Calculated properties

Task: estimate the rev-vdW-DF2//r2SCAN+rVV10 result for the etch step (*O)2SiF2 + H(g) → (*O)SiF2• + *OH (H• breaking the Si-O back bond, from the O side) on amorphous SiO$_2$ with a surface F coverage of 4.1 nm⁻² (initial-state bond distances from one Si at the site: 1.56 and 1.58 Å to F, 1.60 and 1.61 Å to O, with the 1.61 Å bond breaking, surface cell of 1.45 nm²) (remark: not checked against measurements; one patch of a glass that a learned potential made; one site of one small amorphous model; other bonds change too; the surface is metastable, as it has a lower form).
Answer: relative energy of the product (separated reactants = 0) 0.28 eV

Task: estimate the HSE06-D3(BJ)//r2SCAN+rVV10 result for the etch step *OH + *OH → *O + H2O(g) (H2O forming from OH and a neighbouring OH; once the site has reacted with 2 HCl) on bare rutile SnO2(110) (1.29 nm² cell) (remark: not checked against measurements; other bonds change too; sensitive to the slab's thickness; the initial surface may have a lower form).
Answer: reaction energy (to the separated products, at the best site found) 2.38 eV

Q: What does optB88-vdW//rev-vdW-DF2 give for the reaction NH* + O* → OH* + N* on Si-terminated CoSi2(111) precovered with 5.4 SiCl per nm² (1.12 nm² cell) (remark: not checked against measurements; the surface itself rearranges; the products may have a lower form, or attract)?
A: The reaction energy at infinite separation of the adsorbed species is 0.50 eV.

Q: What does r2SCAN+rVV10//rev-vdW-DF2 give for the reaction AlH(N(CH3)3)* → AlH* + N(CH3)3* on Al-terminated Ni2Al3(10-11) (remark: this method puts whole depositions too far uphill)?
A: The reaction energy at infinite separation of the adsorbed species is -0.13 eV.

Task: estimate the optB88-vdW//rev-vdW-DF2 result for the reaction Ni(CH3C(CH2)CH3)* → Ni* + CH3C(CH2)CH3* on Al-terminated NiAl(100) (remark: this method puts whole depositions too far uphill).
Answer: reaction energy at infinite separation of the adsorbed species -0.12 eV

Task: estimate the RPBE//rev-vdW-DF2 result for dissociation of adsorbed Al(CH$_3$)F$_2$ into Al(CH$_3$)F* and F* on Al-terminated ZrAl$_3$(110) (D0₂₃ structure) (remark: this method puts whole depositions too far uphill).
Answer: reaction energy at infinite separation of the adsorbed species 0.21 eV

Q: What does RPBE//rev-vdW-DF2 give for adsorbed N$_2$H$_4$ → adsorbed NH$_2$NH + adsorbed H on Rh(111) bearing 2.5 Me-amd ligands per nm² (1.57 nm² cell, Me-amd: N,N'-dimethylacetamidinate) (remark: not checked against measurements)?
A: The reaction energy at infinite separation of the adsorbed species is -0.09 eV.

Task: estimate the optB88-vdW//rev-vdW-DF2 result for the reaction COH* → CO* + H* on Hf/N-terminated HfN(100) (remark: not checked against measurements).
Answer: reaction energy at infinite separation of the adsorbed species -1.60 eV

Q: What does rev-vdW-DF2//r2SCAN+rVV10 give for the etch step (*GeI)(*Si)2SiI → (*Si)2SiI2 + *Ge (I moving from its neighbour; once the site has reacted with 1 I2) on bare Si0.5Ge0.5(100), with buckled dimers (p(2×2)) (1.22 nm² cell) (remark: not checked against measurements; one random arrangement of the alloy; other bonds change too)?
A: The reaction energy (to the product, at the best site found) is 2.43 eV.

Task: estimate the rev-vdW-DF2//r2SCAN+rVV10 result for the etch step H(g) → H (on the site's neighbour Si), with the surface's Si-Si parted (the first reaction of H• near the Sn-Si back bond of (*Si)2(*SiH)SnH; Sn in place of the reacting Si atom) on H-terminated Si(100)-(2×1) (one H per dimer atom) (cell area 1.18 nm²) (remark: not checked against measurements).
Answer: relative energy of the product (separated reactants = 0) -1.10 eV

Q: What does RPBE//rev-vdW-DF2 give for SiH$_4$* dissociation into SiH$_3$* and H* on Si-terminated NbSi$_2$(10$\bar{1}$2) with 6.5 preadsorbed Br atoms per nm² (supercell area of 1.53 nm²) (remark: not checked against measurements; the surface itself rearranges)?
A: The reaction energy at infinite separation of the adsorbed species is 0.34 eV.

Task: estimate the rev-vdW-DF2//r2SCAN+rVV10 result for the reaction C2H5* + H* → C2H6(g) (recombinative desorption) at two top atoms that face each other across a trough (Ga-C2H5 and As-H) on otherwise adsorbate-free GaAs(110) surface (1.35 nm² supercell) (remark: not checked against measurements).
Answer: energy of reaction to the separated products -0.64 eV, reaction energy ΔE before by-product desorption, products adsorbed -0.85 eV and desorption energy of the volatile product 0.20 eV

Q: What does r2SCAN+rVV10//rev-vdW-DF2 give for the elementary step CCHCHCCCHCHC* + * → CHCHCCCHCHC* + C* on Ir(100) (remark: not checked against measurements)?
A: The reaction energy at infinite separation of the adsorbed species is -0.53 eV.

Q: What does r2SCAN+rVV10 give for the reaction Al(CH3)2* → AlCH3* + CH3* (decomposition of an adsorbed fragment; the group's CH3 moves to a surface Al atom that is three or more bonds from its site, and its Al atom bonds to a surface N atom that is two bonds from its site) at two bonded surface atoms (Al-H and N-Al(CH3)2) on otherwise bare AlN(10$\bar{1}$0) surface (cell area 1.23 nm²) (remark: not checked against measurements)?
A: The E$_{rxn}$ is -0.32 eV and the reaction energy (to the product, at the best site found) is -0.58 eV.

Task: estimate the r2SCAN+rVV10 result for the reaction Hf-N + HCl → Hf-Cl + H-N of one molecule with one Hf-N bond in Hf$_2$Si$_2$O$_5$N$_2$ glass (at one 2.06 Å bond picked for a low product, with the attacked Hf bonded to 5 O and 1 N, and the leaving N to 1 Si and 2 Hf at angles of 100° and 120° to the bond) (remark: this method missed its lab check on reaction energies; a learned potential made the glass; other bonds change too; the search is unsure in glasses with a metal; the molecule falls apart with no barrier; the attacked bond doesn't fully break; counted from a lower form of the glass).
Answer: E(product) − E(empty glass) − E(free molecule) -1.49 eV

Q: What does optB88-vdW//rev-vdW-DF2 give for N$_2$O(ads) → N$_2$(ads) + O(ads) on Ru(0001) with 0.6 nm⁻² of preadsorbed para-cymene (1.59 nm² cell, cymene: p-cymene) (remark: not checked against measurements)?
A: The reaction energy at infinite separation of the adsorbed species is -2.95 eV.

Q: What does r2SCAN on r2SCAN+rVV10 geometries give for the reaction B-O + CH3OH → B-OCH3 + H-O of one molecule with one B-O bond in BPSG (Si$_{28}$B$_6$P$_4$O$_{75}$ model, Si:B:P = 14:3:2) (at a representative 1.36 Å B–O bond, attacked B coordinated by 3 O, leaving O by 1 B and 1 Si, B–O–Si angle 124°) (remark: the same calculation in r2SCAN+rVV10 missed its lab check on reaction energies; the glass is a bond-switching model)?
A: The E(product) − E(empty glass) − E(free molecule) is 0.34 eV.

Task: estimate the RPBE//r2SCAN+rVV10 result for the etch step (*N)2SiF2 + HF(g) → (*N)SiF3 + *NH (HF breaking the Si-N back bond, with a neighbouring group of the surface as the proton's relay; once the site has reacted with 1 HF) on a-Si$_3$N$_4$ surface at coverages of 4.3 nm⁻² for NH$_2$ and 4.3 nm⁻² for NH (attack on the 1.73 Å bond of the Si with pre-reaction bonds to F (1.59, 1.61 Å) and N (1.73, 1.75 Å), in a cell of 1.16 nm²) (remark: not checked against measurements; one patch of a glass that a learned potential made; one site of one small amorphous model; other bonds change too; the surface is metastable, as it has a lower form).
Answer: relative energy of the product at the best site found (separated reactants as zero) -1.12 eV

Q: What does HSE06-D3(BJ)//r2SCAN+rVV10 give for the reaction O-H* + ZrCl4 → O-ZrCl3* + HCl (first ligand exchange) on hydroxyl-terminated hexagonal La$_2$O$_3$(0001) with a surface OH density of 10.0 nm⁻² (1.20 nm² supercell) (remark: not checked against measurements)?
A: The reaction energy after desorption of the gaseous product, relative to the separated reactants is -2.89 eV, the reaction energy at the most stable site found, from separated reactants to separated products is -3.08 eV, the pre-desorption reaction energy, from separated reactants to adsorbed products is -3.60 eV and the desorption energy of the volatile product is 0.71 eV.

Task: estimate the r2SCAN+rVV10//rev-vdW-DF2 result for the reaction Ti(C6H6)2* → Ti(cyclo[CCHCHCHCHCH])(C6H6)* + H* on Si/Ti-terminated Ti5Si3(0001) (remark: this method puts whole depositions too far uphill; run without spin, with rev-vdW-DF2's change with spin added; the program warned about an electronic state).
Answer: reaction energy at infinite separation of the adsorbed species -2.72 eV

Q: What does r2SCAN+rVV10//rev-vdW-DF2 give for the elementary step WCl* → W* + Cl* over the silicon-terminated (112) facet of tetragonal WSi$_2$ with oxygen preadsorbed at 14.5 atoms nm⁻² (supercell area of 1.24 nm²) (remark: this method puts whole depositions too far uphill; the surface itself rearranges; the layer rearranges into a higher form than its reference, and a lower one may exist; an adsorbed state may be short-lived; the layer has a lower arrangement that the search missed; may include a further rebuilding of the surface)?
A: The reaction energy at infinite separation of the adsorbed species is -0.84 eV.

Task: estimate the rev-vdW-DF2 on r2SCAN+rVV10 geometries result for the reaction Ti-O + HBr → Ti-Br + H-O of one molecule with one Ti-O bond in TiO$_2$ glass (one bond chosen as representative, 1.74 Å long, coordination 6 O at the attacked Ti and 2 Ti at the leaving O, angle at that O 165°) (remark: the same calculation in r2SCAN+rVV10 missed its lab check on reaction energies; a learned potential made the glass; other bonds change too; the search is unsure in glasses with a metal; the molecule splits at another bond first; the attacked bond doesn't fully break).
Answer: E(product) − E(empty glass) − E(free molecule) 1.78 eV

Q: What does RPBE//r2SCAN+rVV10 give for the ligand transfer F* + SiHCl(CH3)2 → Cl* + SiHF(CH3)2, which hands Cl to a top Pb atom (originally bonded to 7 F) on β-PbF2(111) (1.35 nm² cell) (remark: not checked against measurements; may include a rearrangement of the surface)?
A: The energy of the adsorbed product state with respect to the separated reactants is 0.08 eV.

Task: estimate the RPBE//rev-vdW-DF2 result for the reaction AlH2(acac)* → AlH(acac)* + H* on Al/Ru-terminated RuAl(110) (acac: acetylacetonate) (remark: this method puts whole depositions too far uphill).
Answer: reaction energy at infinite separation of the adsorbed species 0.18 eV

Task: estimate the r2SCAN+rVV10//rev-vdW-DF2 result for the reaction Hdmap* → dmap* + H* on Al/Cu-terminated η2-CuAl(001) (axes b < c < a) (Hdmap: 1-dimethylamino-2-propanol, dmap: 1-dimethylamino-2-propoxide) (remark: not checked against measurements).
Answer: reaction energy at infinite separation of the adsorbed species -0.96 eV

Task: estimate the RPBE//r2SCAN+rVV10 result for the reaction B2H6 → H* + B2H5* (dissociative adsorption) on bare Pt(111) (1.07 nm² cell) (remark: not checked against measurements; its electronic state is in doubt; other bonds change too).
Answer: product energy referenced to the separated reactants -0.84 eV

Task: estimate the rev-vdW-DF2 on r2SCAN+rVV10 geometries result for the reaction Si-O + HCl → Si-Cl + H-O of one molecule with one Si-O bond in Zn$_2$SiO$_4$ glass (minimum from a search over such bonds) (remark: the same calculation in r2SCAN+rVV10 missed its lab check on reaction energies; a learned potential made the glass; the search is unsure in glasses with a metal).
Answer: E(product) − E(empty glass) − E(free molecule) -0.28 eV

Task: estimate the rev-vdW-DF2 result for Hf(CH$_3$)$_2$* dissociation into Hf(CH$_3$)* + CH$_3$* on the silicon-terminated (210) surface of HfSi (b < c < a setting) (remark: this method puts whole depositions too far uphill).
Answer: reaction energy at infinite separation of the adsorbed species 0.99 eV

Q: What does rev-vdW-DF2//r2SCAN+rVV10 give for the reaction CH3* + H* → CH4(g) (recombinative desorption) at two neighbouring top atoms (Ge-CH3 and Sn-H) on otherwise hydrogen-terminated Ge(111) surface (1.25 nm² supercell) (remark: not checked against measurements)?
A: The energy of reaction to the separated products is 0.46 eV, the reaction energy ΔE before by-product desorption, products adsorbed is 0.30 eV and the desorption energy of the volatile product is 0.16 eV.

Q: What does rev-vdW-DF2 give for the reaction Zr(CH3)2(Cp)* → Zr(CH3)(Cp)* + CH3* on Si-terminated ZrSi2(021) (axes c < a < b) (remark: this method puts whole depositions too far uphill)?
A: The reaction energy at infinite separation of the adsorbed species is -1.17 eV.

Task: estimate the optB88-vdW//rev-vdW-DF2 result for the reaction TaCp2* → Ta(cyclo[CCHCHCHCH])(Cp)* + H* on N-terminated ε-TaN(10-11) (remark: this method puts whole depositions too far uphill; an adsorbate's ring lies on the surface, and has nearly left its metal).
Answer: reaction energy at infinite separation of the adsorbed species -1.20 eV

Task: estimate the optB88-vdW//rev-vdW-DF2 result for H$_2$O$_2$* → OOH* + H* on Mo(110) already carrying 10.7 × 10¹⁴ O adatoms/cm² (supercell area of 1.12 nm²) (remark: not checked against measurements; an adsorbed state may be short-lived; the layer rearranges into a lower form than its reference; a bond is so stretched that an adsorbate may be little more than its pieces; a pose with a barely broken bond is lower; includes a transfer of charge that depends on the cell, and is probably overstated; the layer has a lower arrangement that the search missed).
Answer: reaction energy at infinite separation of the adsorbed species -1.11 eV